{"compound": "low-density a-SiO₂", "system": "reaction Si-O + HCl → Si-Cl + H-O of one molecule with one Si-O bond, lowest among the bonds of this kind examined", "method": "r²SCAN on r²SCAN+rVV10 geometries", "remark": "barely checked against measurements; the glass is a bond-switching model; probably about 0.2 eV too low, to judge by coupled cluster on molecules; the attacked bond doesn't fully break", "saddle-point energy (isolated molecule + pristine glass taken as zero) [eV]": 0.80}
{"compound": "amorphous GeSe network", "system": "reaction Ge-Ge + H2S → Ge-SH + H-Ge of one molecule with one Ge-Ge bond, lowest among the bonds of this kind examined", "method": "PBE0-D3(BJ) on r²SCAN+rVV10 geometries", "remark": "barely checked against measurements; a learned potential made the glass; probably about 0.2 eV too low, to judge by coupled cluster on molecules; includes a lasting rearrangement of the glass", "saddle-point energy (isolated molecule + pristine glass taken as zero) [eV]": 0.76}
{"compound": "amorphous TiSi₂O₆ network", "system": "reaction Si-O + H2O → Si-OH + H-O of one molecule with one Si-O bond, one site chosen for a low-lying TS, bond length 1.66 Å, attacked Si neighbors: 4 O, leaving O neighbors: 1 Si + 1 Ti, Si–O–Ti angle: 142°", "method": "r²SCAN+rVV10", "remark": "barely checked against measurements; a learned potential made the glass; other bonds change too; probably about 0.2 eV too low, to judge by coupled cluster on molecules; the search is unsure in glasses with a metal; counted from a lower form of the glass", "saddle-point energy (isolated molecule + pristine glass taken as zero) [eV]": -0.08}
{"compound": "amorphous As₂Se₃ network", "system": "reaction As-As + HCl → As-Cl + H-As of one molecule with one As-As bond, selected As–As bond, r = 2.55 Å, low TS energy, attacked As bound to 2 Se and 1 As, leaving As bound to 1 Se and 2 As at 85° and 101° to the bond", "method": "r²SCAN+rVV10", "remark": "barely checked against measurements; a learned potential made the glass; probably about 0.2 eV too low, to judge by coupled cluster on molecules; the highest of 2 saddles; a higher saddle may lie on the way", "saddle-point energy (isolated molecule + pristine glass taken as zero) [eV]": 0.54, "energy barrier relative to the most stable pre-reaction complex at the bond [eV]": 0.99}
{"compound": "amorphous GeSe2", "system": "reaction Se-Se + CH3OH → Se-OCH3 + H-Se of one molecule with one Se-Se bond, at one 2.31 Å bond picked for a low product, with the attacked Se bonded to 1 Se and 1 Ge, and the leaving Se to 1 Se and 1 Ge at an angle of 108° to the bond", "method": "rev-vdW-DF2 on r²SCAN+rVV10 geometries", "remark": "barely checked against measurements; a learned potential made the glass; probably about 0.2 eV too low, to judge by coupled cluster on molecules; the highest of 2 saddles", "saddle-point energy (isolated molecule + pristine glass taken as zero) [eV]": 1.63, "energy barrier relative to the most stable pre-reaction complex at the bond [eV]": 2.10}
{"compound": "amorphous LaAlO3", "system": "reaction Al-O + H2O → Al-OH + H-O of one molecule with one Al-O bond, at one 1.73 Å bond picked as typical, with the attacked Al bonded to 4 O, and the leaving O to 2 Al and 2 La at angles of 84°, 118° and 131° to the bond", "method": "rev-vdW-DF2 on r²SCAN+rVV10 geometries", "remark": "barely checked against measurements; a learned potential made the glass; other bonds change too; probably about 0.2 eV too low, to judge by coupled cluster on molecules; the search is unsure in glasses with a metal; the attacked bond doesn't fully break", "saddle-point energy (isolated molecule + pristine glass taken as zero) [eV]": 1.19}
{"compound": "amorphous InGaZnO₄ network", "system": "reaction Ga-O + CH3OH → Ga-OCH3 + H-O of one molecule with one Ga-O bond, one representative 1.86 Å bond, the attacked gallium having 5 O neighbours and the leaving O having 2 Ga, 1 In and 1 Zn neighbours at 91°, 100° and 158° from the bond", "method": "r²SCAN+rVV10", "remark": "barely checked against measurements; a learned potential made the glass; other bonds change too; probably about 0.2 eV too low, to judge by coupled cluster on molecules; the search is unsure in glasses with a metal; the attacked bond doesn't fully break; includes a lasting rearrangement of the glass", "saddle-point energy (isolated molecule + pristine glass taken as zero) [eV]": 2.66}
{"compound": "amorphous La₂Hf₂O₇ network", "system": "reaction La-O + NH3 → La-NH2 + H-O of one molecule with one La-O bond, single typical site, bond length 2.55 Å, first shell of target La: 8 O, of leaving O: 1 Hf and 3 La, angles to the bond at O: 90°, 102°, 103°", "method": "rev-vdW-DF2 on r²SCAN+rVV10 geometries", "remark": "barely checked against measurements; a learned potential made the glass; other bonds change too; probably about 0.2 eV too low, to judge by coupled cluster on molecules; the search is unsure in glasses with a metal; the energy may include a settling of the glass; a higher saddle may lie on the way", "saddle-point energy (isolated molecule + pristine glass taken as zero) [eV]": 1.74}
{"compound": "NH₂/NH-terminated β-Si₃N₄(0001) (6.0 NH₂/nm², 6.0 NH/nm²)", "system": "etch step (*N)2(*NH)Si(OCH3) + HF(g) + H2O(g) → (*N)2(*NH)SiF + CH3OH(g) + H2O(g) (HF replacing OCH3, with H2O as the proton's relay), supercell cross-section 1.50 nm²", "method": "HSE06-D3(BJ)//r²SCAN+rVV10 with a ωB97M-V cluster correction", "remark": "r2SCAN+rVV10 missed its lab check on barriers; a lower path may exist", "saddle-point energy relative to the separated-reactant asymptote [eV]": 0.52}
{"compound": "hydrogenated amorphous silicon carbon nitride (SiCN:H) with 21 at.% H (model composition Si₄₆N₃₂C₂₆H₂₈)", "system": "reaction Si-C + H2 → Si-H + H-C of one molecule with one Si-C bond, at one bond of length 2.03 Å chosen for a low saddle-point energy, nearest neighbours 2 N and 2 C for the attacked Si and 4 Si for the leaving C (at 112°, 121° and 131° relative to the bond)", "method": "PBE0-D3(BJ) on r²SCAN+rVV10 geometries", "remark": "barely checked against measurements; the glass is a bond-switching model; other bonds change too; this glass's gap and easiest reactions may be those of defects; probably about 0.2 eV too low, to judge by coupled cluster on molecules", "saddle-point energy (isolated molecule + pristine glass taken as zero) [eV]": 1.26, "energy barrier relative to the most stable pre-reaction complex at the bond [eV]": 1.29}
{"compound": "a-SiC:H with 42 at.% H (modeled as Si₄₀C₄₄H₆₀)", "system": "reaction Si-C + HBr → Si-Br + H-C of one molecule with one Si-C bond, lowest among the bonds of this kind examined", "method": "rev-vdW-DF2 on r²SCAN+rVV10 geometries", "remark": "barely checked against measurements; the glass is a bond-switching model; probably about 0.2 eV too low, to judge by coupled cluster on molecules", "saddle-point energy (isolated molecule + pristine glass taken as zero) [eV]": 0.48}
{"compound": "amorphous Ga₂O₃ network", "system": "reaction Ga-O + NH3 → Ga-NH2 + H-O of one molecule with one Ga-O bond, for one representative 1.84 Å Ga–O bond, attacked Ga coordinated by 4 O, leaving O by 3 Ga, at 114° and 114° to the breaking bond", "method": "r²SCAN on r²SCAN+rVV10 geometries", "remark": "barely checked against measurements; a learned potential made the glass; other bonds change too; probably about 0.2 eV too low, to judge by coupled cluster on molecules; the search is unsure in glasses with a metal; the attacked bond doesn't fully break; includes a lasting rearrangement of the glass", "saddle-point energy (isolated molecule + pristine glass taken as zero) [eV]": 2.83}
{"compound": "amorphous CaMgSi₂O₆ network", "system": "reaction Si-O + HF → Si-F + H-O of one molecule with one Si-O bond, site-averaged over 2 representative bonds", "method": "PBE0-D3(BJ) on r²SCAN+rVV10 geometries", "remark": "barely checked against measurements; a learned potential made the glass; probably about 0.2 eV too low, to judge by coupled cluster on molecules; the search is unsure in glasses with a metal; many such bonds gave no path; the molecule may have easier ways to react", "saddle-point energy (isolated molecule + pristine glass taken as zero) [eV]": 0.86}
{"compound": "amorphous Si₄₄O₆₆ cell representing SiOₓ at x = 1.5", "system": "reaction Si-Si + H2 → Si-H + H-Si of one molecule with one Si-Si bond, one site selected for a low-lying transition state, d(Si–Si) = 2.36 Å, attacked Si with 2 O and 2 Si neighbors, leaving Si with 2 O and 2 Si, ∠ at the latter = 97°, 115° and 117° from this bond", "method": "PBE0-D3(BJ) on r²SCAN+rVV10 geometries", "remark": "barely checked against measurements; the glass is a bond-switching model; other bonds change too; probably about 0.2 eV too low, to judge by coupled cluster on molecules; the highest of 2 saddles", "saddle-point energy (isolated molecule + pristine glass taken as zero) [eV]": 1.76, "energy barrier relative to the most stable pre-reaction complex at the bond [eV]": 1.49}
{"compound": "amorphous GeS₂ network", "system": "reaction S-S + CH3OH → S-OCH3 + H-S of one molecule with one S-S bond, site-averaged over 3 representative bonds", "method": "rev-vdW-DF2 on r²SCAN+rVV10 geometries", "remark": "barely checked against measurements; a learned potential made the glass; probably about 0.2 eV too low, to judge by coupled cluster on molecules", "saddle-point energy (isolated molecule + pristine glass taken as zero) [eV]": 2.26, "energy barrier relative to the most stable pre-reaction complex at the bond [eV]": 2.58}
{"compound": "amorphous MgSiO₃ network", "system": "reaction Mg-O + NH3 → Mg-NH2 + H-O of one molecule with one Mg-O bond, at one 1.88 Å Mg–O bond chosen for a low-energy product, with the attacked Mg bonded to 4 O and the leaving O bonded to 1 Si and 2 Mg at 118° and 119° to the bond", "method": "rev-vdW-DF2 on r²SCAN+rVV10 geometries", "remark": "barely checked against measurements; a learned potential made the glass; other bonds change too; probably about 0.2 eV too low, to judge by coupled cluster on molecules; the search is unsure in glasses with a metal; the attacked bond doesn't fully break", "saddle-point energy (isolated molecule + pristine glass taken as zero) [eV]": 0.94, "energy barrier relative to the most stable pre-reaction complex at the bond [eV]": 2.07}